{"formula": "Cd3BiPAs2", "sg": "No. 187", "xc": "PBE+D3", "remark": "doubtful: it includes the strain energy of another functional's geometry", "heat of formation [eV per atom]": 0.10}
{"formula": "YAu2Si2", "sg": "No. 139", "xc": "vdW-DF2", "remark": "doubtful: it includes the strain energy of another functional's geometry", "heat of formation [eV per atom]": -0.21}
{"formula": "MgCdZnO3", "sg": "Imm2", "xc": "MACE-MPA-0 (machine-learned potential)", "heat of formation [eV per atom]": -1.81}
{"formula": "Ba2OsCdC6", "sg": "No. 225", "xc": "DFT-LDA", "remark": "doubtful: it includes the strain energy of another functional's geometry", "heat of formation [eV per atom]": 1.67}
{"formula": "TiO2 (titanium(IV) oxide)", "sg": "No. 154", "measured": "TiO2 (rutile, P42/mnm): formation enthalpy = -945 kJ/mol (298.15 K)", "xc": "DFT-LDA", "heat of formation [eV per atom]": -3.17}
{"formula": "AlIn3P2As2", "sg": "Pm", "xc": "r2SCAN meta-GGA", "remark": "doubtful: it includes the strain energy of another functional's geometry", "heat of formation [eV per atom]": -0.45}
{"formula": "RuCuAl4", "sg": "P4/mmm", "xc": "PET-OMat-S (machine-learned potential)", "heat of formation [eV per atom]": -0.26}
{"formula": "InGaScAlSe6", "sg": "No. 146", "xc": "r2SCAN meta-GGA", "remark": "doubtful: it includes the strain energy of another functional's geometry", "heat of formation [eV per atom]": -0.97}
{"formula": "Zr3CN2", "sg": "C2/m", "case": "C2/m order with 56% unlike pairs", "xc": "optB88-vdW", "heat of formation [eV per atom]": -1.73}
{"formula": "Li4Ti2SnSiO10", "sg": "No. 115", "xc": "WC", "remark": "doubtful: it includes the strain energy of another functional's geometry", "heat of formation [eV per atom]": -2.47}
{"formula": "NiFe", "sg": "No. 69", "xc": "MACE-MPA-0 (machine-learned potential)", "heat of formation [eV per atom]": -0.02}
{"formula": "SnCdO2", "sg": "No. 8", "case": "Cm ordering, 100% unlike pairs", "xc": "r2SCAN meta-GGA", "remark": "doubtful: it includes the strain energy of another functional's geometry", "heat of formation [eV per atom]": -1.37}
{"formula": "GeH2 (germanium dihydride)", "sg": "No. 19", "xc": "rev-vdW-DF2", "heat of formation [eV per atom]": 0.34}
{"formula": "VFeBi", "sg": "No. 216", "xc": "r2SCAN meta-GGA", "heat of formation [eV per atom]": 0.34}
{"formula": "Li2EuSiO4", "sg": "P3121", "xc": "PBE+U", "heat of formation [eV per atom]": -3.01}
{"formula": "Al4P2AsSb", "sg": "No. 160", "xc": "r2SCAN+D3(BJ)-ATM+SOC", "heat of formation [eV per atom]": -0.52}
{"formula": "GaAl2N3", "sg": "P63mc", "xc": "r2SCAN+rVV10", "remark": "doubtful: it includes the strain energy of another functional's geometry", "heat of formation [eV per atom]": -1.40}
{"formula": "Bi2Sr2CaCu2O8", "sg": "No. 139", "xc": "PBE+D3", "remark": "doubtful: it includes the strain energy of another functional's geometry", "heat of formation [eV per atom]": -1.68}
{"formula": "WNbS2Te2", "sg": "P-6m2", "xc": "DFT-LDA", "remark": "doubtful: it includes the strain energy of another functional's geometry", "heat of formation [eV per atom]": -0.64}
{"formula": "Sr2ZrRuO6", "sg": "No. 123", "xc": "DFT-LDA", "remark": "doubtful", "heat of formation [eV per atom]": -3.00}
{"formula": "HfZrVN3", "sg": "No. 156", "xc": "DFT-LDA", "remark": "doubtful: it includes the strain energy of another functional's geometry", "heat of formation [eV per atom]": -1.85}
{"formula": "BeCu2", "sg": "No. 227", "xc": "GGA-PBE", "heat of formation [eV per atom]": 0.36}
{"formula": "In2AsSb", "sg": "No. 115", "xc": "PET-OMat-S (machine-learned potential)", "heat of formation [eV per atom]": -0.16}
{"formula": "EuCu4P2", "sg": "No. 136", "xc": "PBE+U", "heat of formation [eV per atom]": -0.44}
{"formula": "GaNbC2", "sg": "P3m1", "xc": "revPBE", "heat of formation [eV per atom]": 0.35}
{"formula": "YLuO3", "sg": "No. 164", "xc": "GGA-PBEsol", "heat of formation [eV per atom]": -3.70}
{"formula": "WC-type niobium(III) nitride", "sg": "No. 187", "measured": "NbN (phase not stated): formation enthalpy = -236.4 kJ/mol, or -1.225 eV/atom (298.15 K)", "xc": "MACE-MPA-0 (machine-learned potential)", "heat of formation [eV per atom]": -1.09}
{"formula": "WMoRu3Co3", "sg": "No. 6", "xc": "SevenNet-l3i5 (machine-learned potential)", "heat of formation [eV per atom]": -0.07}
{"formula": "Ga5AlAs6", "sg": "P3m1", "xc": "GGA-PBEsol", "heat of formation [eV per atom]": -0.33}
{"formula": "HfTiS4", "sg": "No. 141", "xc": "GGA-PBE", "heat of formation [eV per atom]": -1.22}
{"formula": "RuNbO4", "sg": "Cmmm", "xc": "LAK", "remark": "doubtful: it includes the strain energy of another functional's geometry", "heat of formation [eV per atom]": -2.11}
{"formula": "tetragonal dimolybdenum boride", "sg": "No. 140", "measured": "formation enthalpy = -106.8 kJ/mol (tetragonal)", "xc": "r2SCAN meta-GGA", "heat of formation [eV per atom]": -0.32}